Simulation summary

[optB88-vdW] FeSi-type PtAl, silicon incorporated on the platinum sublattice, doped with 3.12% silicon: average DOS within approximately ±0.4 eV of the Fermi level = 0.162 states/eV per atom
[DFT-PBEsol] Nb10MoWSn4 [I-42m, No. 121]: average DOS within approximately ±0.4 eV of the Fermi level = 0.988 states/eV per atom, alloy formation enthalpy from the P-4m2 parent compounds Nb5MoSn2 and Nb5WSn2 = -0.196 meV atom⁻¹
[DFT-PBEsol] Ti2WAl [P4/mmm, No. 123], neutral vacancy on the aluminum sublattice, periodic cell with 32 atoms: average DOS within approximately ±0.4 eV of the Fermi level = 0.767 states/eV per atom
[SG4] Co6Hf2ZrSi6 [C2/m]: average DOS within approximately ±0.4 eV of the Fermi level = 0.553 states/eV per atom
[LDA (VWN)] Sc3Au2Al2Zn2 [Cm, No. 8]: average DOS within approximately ±0.4 eV of the Fermi level = 0.640 states/eV per atom
[DFT-r2SCAN] TiCu4Al [Cmmm]: average DOS within approximately ±0.4 eV of the Fermi level = 0.296 states/eV per atom
[DFT-r2SCAN] Y2Pd9Te [P4/mmm], Zr substituting for Y, 1 in 4: average DOS within approximately ±0.4 eV of the Fermi level = 0.453 states/eV per atom
[DFT-r2SCAN] TaNb2 [Cmmm, No. 65], neutral interstitial hydrogen atom, periodic cell with 24 atoms: average DOS within approximately ±0.4 eV of the Fermi level = 1.224 states/eV per atom
[r2SCAN-L] Cu6InGa [P-6m2, No. 187], neutral indium antisite on the copper site (site 2 of 2), periodic cell with 24 atoms: average DOS within approximately ±0.4 eV of the Fermi level = 0.298 states/eV per atom
[DFT-HSE06] SrPdGe3 [I4mm, No. 107], neutral interstitial xenon atom, periodic cell with 25 atoms: average DOS within approximately ±0.4 eV of the Fermi level = 0.251 states/eV per atom
[DFT (LDA)] HfTaNb [P3m1]: average DOS within approximately ±0.4 eV of the Fermi level = 1.310 states/eV per atom
[DFT-r2SCAN] Mn8CN [Fm-3m, No. 225]: average DOS within approximately ±0.4 eV of the Fermi level = 0.821 states/eV per atom, spin polarisation near the Fermi level = -46.75 %, largest atomic spin magnetic moment = 3.970 μ_B, alloy formation enthalpy from the Pm-3m parent compounds Mn4N and Mn4C = 2.509 meV atom⁻¹
[TASK] Ti2Co3Ni4Al5 [P4mm], Ir substituting for Co (site 2 of 3), 8.33% Ir: average DOS within approximately ±0.4 eV of the Fermi level = 0.588 states/eV per atom
[DFT-r2SCAN] AlB2-type NbB2 [P6/mmm, No. 191], platinum incorporated on the niobium sublattice, on 1 of 8 sublattice sites: average DOS within approximately ±0.4 eV of the Fermi level = 0.292 states/eV per atom
[DFT-r2SCAN] SrInP [P4/nmm, No. 129]: average DOS within approximately ±0.4 eV of the Fermi level = 0.244 states/eV per atom, GH = 26.16 GPa, E_Hill = 64.00 GPa, C11 = 74.93 GPa, C12 = 30.31 GPa, C13 = 11.59 GPa
[r2SCAN+rVV10] Ni5Al2Ge [C2/m], Cu substituting for Al, 1 in 8 (remark: doubtful: the average over energy may be far from the value at the Fermi level itself, and can even change the other way): average DOS within approximately ±0.4 eV of the Fermi level = 0.595 states/eV per atom
[r2SCAN+rVV10+SOC] Ni9Al3C [P4/mmm, No. 123]: average DOS within approximately ±0.4 eV of the Fermi level = 0.577 states/eV per atom
[rev-vdW-DF2] Ti2TaMoS8 [Imm2, No. 44]: average DOS within approximately ±0.4 eV of the Fermi level = 0.446 states/eV per atom
[DFT-HSE06] Rh2Cu [P-3m1, No. 164], neutral vacancy on the copper sublattice, periodic cell with 27 atoms: average DOS within approximately ±0.4 eV of the Fermi level = 0.839 states/eV per atom
[DFT-r2SCAN] TiPd5Si [P4/mmm, No. 123], neutral palladium antisite on the silicon site, periodic cell with 28 atoms: average DOS within approximately ±0.4 eV of the Fermi level = 0.313 states/eV per atom
[HISS] BaPd2SnSb [P4/nmm, No. 129], neutral vacancy on the antimony sublattice, periodic cell with 30 atoms: average DOS within approximately ±0.4 eV of the Fermi level = 0.376 states/eV per atom
[DFT-r2SCAN] Nb2Pt2Ag3Pd5 [Cm, No. 8]: average DOS within approximately ±0.4 eV of the Fermi level = 0.456 states/eV per atom, GH = 70.32 GPa, E_Hill = 186.6 GPa, alloy formation enthalpy from the Cmmm parent compounds NbPtPd4 and NbPtAg4 = -44.61 meV atom⁻¹, ν_VRH = 0.327, speed of sound (longitudinal, polycrystalline) = 4.669 km s⁻¹
[optB86b-vdW] Zr7TaC4N4 [Pm], Hf substituting for Zr (site 5 of 7), 14.3% Hf: average DOS within approximately ±0.4 eV of the Fermi level = 0.316 states/eV per atom
[MGGAC] Mn3Fe6Pt2Pd [Pmm2], Ir substituting for Pt (next to 6 Fe, 6 Mn, 1 Pd and 1 Pt), 1 in 4: average DOS within approximately ±0.4 eV of the Fermi level = 0.632 states/eV per atom, spin polarisation near the Fermi level = -53.09 %, net spin magnetic moment per cell = 61.17 μ_B, largest atomic spin magnetic moment = 3.922 μ_B